Simulation summary

formula & system & method & remark & lattice thermal conductivity at 300 K (1e21 defects/cm³) [W/(m K)] \\
\hline
4H-carborundum & rhenium on the carbon site, polytype 4H, Re relaxed away from the quasi-cubic C position, defect charge +1, 2 unpaired electrons, phonon scattering by carriers excluded, mean over directions & PBEsol (partly with r2SCAN force constants) + T-matrix and Boltzmann transport & the same calculation in r2SCAN missed its lab check on dopants that give free carriers; the defect's scattering is probably a little low; leaves out scattering by the defect's spin or reorientation; rough, as it's largely extrapolated to long waves; from a small supercell, whose images affect the defect strongly & 28.5 \\